Simulation summary

The (01-12) surface of K3HoV2O8 (P-3m1) (ending in O over KO) was studied in r2SCAN meta-GGA (remark: 4f levels left out), where its filled surface-state level above E_v equals 0.47 eV and its direction-averaged surface stress (tensile positive) equals 0.4 N/m.

Ni2FeO4 (Fd-3m) was studied in r2SCAN+U, where its magnetic moment per atom equals 0.29 μB/atom.

Within r2SCAN meta-GGA, an Al2SrSiO3N2(011) slab (P2_12_12_1) (O termination above SrO) is found to have a γ_surf of 2.02 J m⁻².

Within r2SCAN meta-GGA, a neutral vacancy on the O sublattice (V_O) in baddeleyite-type HfO2 (4e site (0.05, 0.74, 0.52), under O-rich conditions) is found to have a formation energy before geometry optimization of 6.82 eV and a ΔM_tot of 0.0 μ_B.